1. Sc2AlGaN4 (space group Pm), superlattice period 1 + 1: MACE-MPA-0 (machine-learned potential) θ_D^el 501.0 K
2. BaNi2Ga (space group R-3m): optPBE-vdW average DOS within approximately ±0.4 eV of the Fermi level 0.690 states/eV per atom